Simulation summary

| crystal | symmetry | system | functional | remark | result |
|---|---|---|---|---|---|
| sodium dysprosium technetium oxide Na$_{2}$DyTcO$_{6}$ | P2$_{1}$/c | (011) surface plane | r2SCAN | 4f levels left out | ionization energy 4.96 eV |
| thallium titanium sulfide Tl$_{4}$TiS$_{4}$ | P2$_{1}$/c | - | r2SCAN+rVV10 | - | V/N 27.8 Å³ per atom |
| lutetium scandium oxide Lu$_{2}$Sc$_{3}$O$_{7}$ | C2/m | - | r2SCAN | - | modulus of elasticity in shear 106 GPa; Young's modulus 268 GPa |
| Zr-Ni-Pd compound Zr$_{7}$Ni$_{4}$Pd$_{21}$ | P6$_{3}$/mmc | - | r2SCAN | - | V/N 15.4 Å³ per atom |
| copper tungsten telluride Cu$_{2}$WTe$_{4}$ | P-42m | - | r2SCAN+rVV10 | - | heat of formation -0.04 eV atom⁻¹ |
| Cs$_{3}$Pt$_{6}$Ge$_{4}$Si$_{2}$ | Fmmm | - | r2SCAN | - | V/N 26.1 Å³ per atom |
| MgCd2Te3 | Imm2 | - | HSE06 | - | total magnetic moment per atom 0.00 μB/atom |
| Ti-Mo-Al compound TiMoAl$_{2}$ | I4/mmm | (100) surface plane | r2SCAN | - | vacuum work function 4.13 eV |